Computed values

formula	symmetry	system	method	remark	result
fcc Rh	-	S in dilute solid solution	r²SCAN	it replaces Rh	heat of solution from its element 1.15 eV; heat of solution at saturation 2.33 eV; change of volume 0.1 Å³ per solute atom; strongest binding with a neighbouring vacancy 0.85 eV
Sc-Mg-Zn compound Sc2MgZn3	P-3m1, no. 164	(0001) facet, top layer Mg, then Zn and, on the other side, top layer Zn, then Sc	r²SCAN	-	mean surface energy 1.37 J/m²; mean tensile surface stress averaged over directions 0.3 N/m